Simulation summary

We ran DFT-PBEsol on InAlSbAs (Pmm2) and found that its calculated band gap E$_{g}$ is 0.30 eV.
We ran hybrid DFT (HSE06) on ordered Mg$_{0.5}$Hg$_{0.5}$Se (Pm, No. 6) and found that its calculated band gap E$_{g}$ is 1.50 eV.
When the nickel palladium boride NiPd$_{7}$B$_{4}$ (Cm, No. 8) (uniaxial [001] strain of -2.4%) is calculated with SOGGA, the calculated band gap E$_{g}$ is 0.00 eV.
We ran MS-PBEl on ordered ScTeCl$_{0.5}$Br$_{0.5}$ (Cm, No. 8) and found that its calculated band gap E$_{g}$ is 1.88 eV.